DFT results

individual V atom on the (111) surface of Ag
functional: r2SCAN+rVV10
remark: this method missed its lab check on barriers
hopping barrier along the easiest diffusion direction: 0.038 eV

isolated Sb adatom on clean β-Si₃N₄(0001)
functional: rev-vdW-DF2
remark: the same calculation in r2SCAN+rVV10 missed its lab check on barriers; the surface is metastable, as it has a lower form
hopping barrier along the easiest diffusion direction: 1.402 eV

isolated Ir atom adsorbed on the basal plane of single-layer 1T-HfSe₂
functional: HSE06//r2SCAN+rVV10
remark: the same calculation in r2SCAN+rVV10 missed its lab check on barriers
hopping barrier along the easiest diffusion direction: 0.370 eV

one Mn adatom on monolayer WS₂ stretched biaxially by 1.5%
functional: DFT-PBEsol
remark: the same calculation in r2SCAN+rVV10 missed its lab check on barriers; a closer site of lower spin may have been missed; functionals disagree on its spin
hopping barrier along the easiest diffusion direction: 0.386 eV